formula & symmetry & case & method & result \\
\hline
BaAu$_2$P$_4$ & Fddd & at a pressure of 6 GPa & TASK & calculated smallest direct gap 1.140 eV \\
Pb6CdS7 & I4/mmm & -0.5% biaxial strain in the (001) plane & HSE06 hybrid DFT & calculated smallest direct gap 1.219 eV \\
Bi$_2$TeO$_6$ & Aea2 & under biaxial strain of -0.75% in the (001) plane & HSE06 hybrid DFT & calculated smallest direct gap 2.831 eV \\
C$_8$H$_6$N$_2$O$_2$Se$_4$ & P-1 & - & revPBE0 & calculated smallest direct gap 2.011 eV \\
C$_4$H$_2$N$_2$O$_4$ & P2$_1$/c & at a pressure of 3 GPa & HSE06+D3(BJ) & calculated smallest direct gap 3.694 eV \\
C$_5$H$_5$NO$_3$S & P2$_1$/c & at a pressure of 6 GPa & HSE06+D3 & calculated smallest direct gap 4.162 eV; hole conductivity effective mass (directional harmonic mean) 2.415 mₑ \\
carbonyl sulphide & R3m & - & QSGW & calculated smallest direct gap 9.667 eV \\
CuIn$_2$SbSe$_2$ & I-4m2 & - & HSE06 hybrid DFT & calculated smallest direct gap 0.262 eV \\